First-principles data

Q: What does r2SCAN+rVV10 give for cubic Rh1 Sc1 Se1 (No. 216)?
A: The B0 is 129 GPa.

Q: What does r2SCAN+U give for orthorhombic Fe1 Li1 O4 Si1 (No. 33)?
A: The maximum magnetic moment on an individual atom is 3.84 Bohr magnetons, the volume magnetization μ0M is 0.00 T and the energy of the lowest non-ferromagnetic order relative to the ferromagnetic state is -7 meV per magnetic atom.

Task: estimate the r²SCAN result for NaCuFe2Se4 (Cm).
Answer: calculated smallest direct band-gap energy Eg,dir 0.92 eV

Q: What does r²SCAN give for triclinic Cu1 Mn7 O12 (No. 1)?
A: The ΔEf is -1.92 eV/atom.